r2SCAN meta-GGA predicts that BaSr2Zn2 (space group C2/m) has a magnetic moment of 0.04 μB per atom.
r²SCAN+U predicts that BaV2SbO8 (space group No. 147) has a magnetic moment of 0.07 μB per atom.
r2SCAN meta-GGA predicts that Ag2TcO2F4 (space group No. 12) has a magnetic moment of 0.11 μB per atom.
r²SCAN+U predicts that FeZrF6 (space group P-1) has a magnetic moment of 0.00 μB per atom.
r2SCAN meta-GGA predicts that Zr3Al2N (space group No. 213) has a magnetic moment of 0.09 μB per atom.
r2SCAN meta-GGA predicts that VFe6Si5 (space group Immm) has a magnetic moment of 0.00 μB per atom.
r2SCAN meta-GGA gives Ni4PtZn3 (space group No. 51) a magnetic moment of 0.06 μB per atom.
r²SCAN+U gives Na2Co5Mo4O16Cl4 (space group No. 2) a magnetic moment of 0.29 μB per atom.
r²SCAN+rVV10 predicts that TlPb2NpBr8 (space group P2/m) has a magnetic moment of 0.33 μB per atom.
r2SCAN meta-GGA gives Gd3Pt2Si4 (space group No. 12) a magnetic moment of 0.00 μB per atom.
r2SCAN meta-GGA predicts that LaFeNi (space group No. 74) has a magnetic moment of 0.00 μB per atom.
r2SCAN meta-GGA gives Zr2TaFe8Al (space group No. 160) a magnetic moment of 1.27 μB per atom.
r²SCAN+rVV10 predicts that NaV5Te8 (space group Cm) has a magnetic moment of 0.00 μB per atom.
r2SCAN meta-GGA predicts that NaCaMnH6 (space group No. 216) has a magnetic moment of 0.00 μB per atom.
r2SCAN meta-GGA gives RaNp(PO4)2 (space group C2/c) a magnetic moment of 0.00 μB per atom.
r2SCAN meta-GGA predicts that MoCr2 (space group No. 63) has a magnetic moment of 0.00 μB per atom.
r2SCAN meta-GGA predicts that V4MoCr3 (space group No. 47) has a magnetic moment of 0.23 μB per atom.
r2SCAN meta-GGA gives Li4Ca3Mn2N6 (space group C2/m) a magnetic moment of 0.00 μB per atom.
r2SCAN meta-GGA predicts that Mn3Al (space group No. 47) has a magnetic moment of 0.00 μB per atom.
r2SCAN meta-GGA gives K3Np2O5F2 (space group No. 139) a magnetic moment of 0.42 μB per atom.
r2SCAN meta-GGA gives NaCa5O6 (space group C2/m) a magnetic moment of 0.08 μB per atom.
r2SCAN meta-GGA predicts that MgCo2Si (space group No. 123) has a magnetic moment of 0.00 μB per atom.
r²SCAN+U gives BaFe2Nb4O14 (space group No. 2) a magnetic moment of 0.00 μB per atom.
r2SCAN meta-GGA gives La2Fe2Co15 (space group R-3m) a magnetic moment of 1.61 μB per atom.
r²SCAN+U+rVV10 gives CsCuNiCl6 (space group No. 5) a magnetic moment of 0.22 μB per atom.
r2SCAN meta-GGA gives Ti2VGa3 (space group No. 71) a magnetic moment of 0.00 μB per atom.
r2SCAN meta-GGA predicts that Hf4IrCu3 (space group Pmmm) has a magnetic moment of 0.00 μB per atom.
r2SCAN meta-GGA gives Mn2Fe2Ni2GaAl (space group No. 115) a magnetic moment of 0.80 μB per atom.
r²SCAN+U gives LaYMo2O8 (space group I-4) a magnetic moment of 0.00 μB per atom.
r²SCAN+rVV10 gives LiPu2Cl6 (space group No. 14) a magnetic moment of 1.22 μB per atom.
r2SCAN meta-GGA gives TaMn4Ni15 (space group No. 123) a magnetic moment of 1.10 μB per atom.
r²SCAN+U gives Na2MnGeF6 (space group No. 146) a magnetic moment of 0.50 μB per atom.